Calculated properties

Crystal  Symmetry  Case  Theory  Result
rhombohedral LaNdH6  R-3m, rhombohedral  (0001)-plane biaxial strain: +1.5%, cell clamped out of plane  PET-OMat-S (machine-learned potential)  energy relative to the unstrained structure 2.999 meV/atom; mean biaxial stress (tension positive) 2.976 GPa
rocksalt LaAs  Fm-3m, cubic  biaxially strained by -1.5% in the (110) plane  BLYP  energy relative to the unstrained structure 5.425 meV/atom; mean biaxial stress (tension positive) -1.867 GPa
orthorhombic SiGe  Pmma, orthorhombic  -2.4% uniaxial deformation along [001], cell otherwise fixed  PBEsol  energy relative to the unstrained structure 5.377 meV/atom; applied uniaxial stress (σ > 0 for tension) -3.327 GPa
8H-ZnS  -  [0001] axis strained uniaxially by +2%  r2SCAN  energy relative to the unstrained structure 2.935 meV/atom; applied uniaxial stress (σ > 0 for tension) 2.575 GPa
orthorhombic PtPd3Ni2Si3  Amm2, orthorhombic  [001] axis strained uniaxially by +1%  PET-OMAD-S (machine-learned potential)  energy relative to the unstrained structure 0.491 meV/atom; applied uniaxial stress (σ > 0 for tension) 1.256 GPa
orthorhombic TaTiWMo  Pmmn, orthorhombic  +3% uniaxial deformation along [100], cell otherwise fixed  EAM (force field)  energy relative to the unstrained structure 14.14 meV/atom; applied uniaxial stress (σ > 0 for tension) 8.712 GPa
cubic Ga3AlN4  P-43m, cubic  biaxially strained by -1% in the (001) plane  PBEsol  energy relative to the unstrained structure 1.920 meV/atom; mean biaxial stress (tension positive) -2.720 GPa
rhombohedral Zr3Ti3Hg2  R32, rhombohedral  biaxially strained by -1% in the (10-10) plane  PET-OMat-S (machine-learned potential)  energy relative to the unstrained structure 2.459 meV/atom; mean biaxial stress (tension positive) -2.031 GPa
Nb2CAs MAX phase  P63/mmc  -0.75% biaxial strain in the (0001) plane  MACE-MPA-0 (machine-learned potential)  energy relative to the unstrained structure 1.350 meV/atom; mean biaxial stress (tension positive) -1.970 GPa
Na9Ga4  Cmcm  +3% biaxial strain in the (001) plane  r2SCAN  energy relative to the unstrained structure 6.470 meV/atom; mean biaxial stress (tension positive) 1.270 GPa
Pb2ZrTiO6  Pmm2  -0.75% biaxial strain in the (001) plane  PBEsol  energy relative to the unstrained structure 0.822 meV/atom; mean biaxial stress (tension positive) -1.233 GPa
In2Ge2O7  Fd-3m  -1% biaxial strain in the (001) plane  PET-OMat-S (machine-learned potential)  energy relative to the unstrained structure 2.732 meV/atom; mean biaxial stress (tension positive) -4.069 GPa